First-principles data

1. Zr2InS3 (P-3m1): PBE a-axis lattice constant 3.673 Å, cell parameter along the c axis 11.33 Å, crystallographic density D_x 4.936 g/cm3, average nearest-neighbor distance 2.725 Å, d_min(In–first shell) 3.428 Å, first-shell In bond distance (max.) 3.673 Å
2. Pb2GeSn (P3m1), at 1 GPa: r2SCAN a-axis lattice constant 4.526 Å, cell parameter along the c axis 15.43 Å, crystallographic density D_x 7.353 g/cm3, average nearest-neighbor distance 2.785 Å, d_min(Pb–first shell) 2.740 Å, first-shell Pb bond distance (max.) 2.961 Å